Computed values

The neutral Fe vacancy in FeAl₅ (space group I4/mcm) (24-atom cell, Al-rich) was studied in PET-OMat-S (machine-learned potential), where its formation enthalpy equals 0.80 eV.